First-principles data

Compound; Symmetry; Method; Average volume per atom [Å3/atom]
monoclinic Fe₃CoPdNi; Cm; EAM (force field); 12.1